Calculated properties

## Ti2ZrMoSe7Te in Pm, monoclinic
r2SCAN+rVV10 results
formation energy from the elements: -1.05 eV per atom

## CsRbH2 in Cmmm, neutral Cs-on-Rb antisite, under +1.2% of biaxial strain in the (110) plane, 32-atom cell, from the pure elements
LDA results
formation energy E_f: -0.18 eV

## Ca2Nb3O8 in C2/m, monoclinic, point defect Bi_Nb (site 2 of 2), sublattice concentration 1/6
SCAN+rVV10 results
remark: doubtful: it includes the strain energy of another functional's geometry
substitution energy: 4.70 eV

## MgS in Pmmn, Au substituting for Mg (site 2 of 2), 1 in 24
r2SCAN results
calculated largest energy gap near the Fermi level: 2.690 eV
calculated gap between the highest occupied and lowest unoccupied levels: 0.591 eV

## LaHfP2 in R-3m, rhombohedral
r2SCAN results
near-Fermi-level density of states (DOS, window half-width ≈ 0.4 eV): 0.341 states/eV per atom

## Hf8C4N in R-3m, rhombohedral, point defect Bi_Hf (3-fold site), sublattice concentration 1/16
PBEsol results
substitution energy: 4.01 eV

## La2TiIr3Si4 in P-4m2, tetragonal
rev-vdW-DF2 results
near-Fermi-level density of states (DOS, window half-width ≈ 0.4 eV): 0.653 states/eV per atom

## Co (111) surface in Fm-3m, cubic, 18.0 Å thick film
LDA results
remark: doubtful: it includes the strain energy of another functional's geometry
surface energy σ: 2.67 J/m²
measured: Co (Fm-3m): mean surface energy 2.282 J/m² (high temperature, near melting point)

## CuGaSnSiO6 in R3, rhombohedral
MACE-MPA-0 (machine-learned potential) results
atomic volume: 10.6 Å³/atom

## SrCaTi2F12 in R-3m
r2SCAN results
remark: doubtful: the cell and its end members may not have kept one structure
mixing energy relative to SrTiF6 and CaTiF6 in the R-3m structure: -2.268 meV atom⁻¹

## SrRhCoSi2 in I-4m2, tetragonal
PBEsol results
near-Fermi-level density of states (DOS, window half-width ≈ 0.4 eV): 0.448 states/eV per atom

## Y5Pd4In in P4/mmm, (110) surface, 7.4 Å film
r2SCAN results
average nearest-neighbor distance: 2.950 Å
film thickness measured between the outermost atomic centers: 5.190 Å
smallest interatomic separation: 2.802 Å